Ir(acac)(CO)2 adsorbed on Ir(111) precovered with 5.0 C2H5 per nm², 1.61 nm² cell, acac: acetylacetonate
functional: rev-vdW-DF2
sum of net atomic Bader charges over the adsorbate: -0.35 e
work-function difference between the surface with and without the adsorbate: -0.54 eV
highest harmonic vibrational frequency of the adsorbate: 3113 cm⁻¹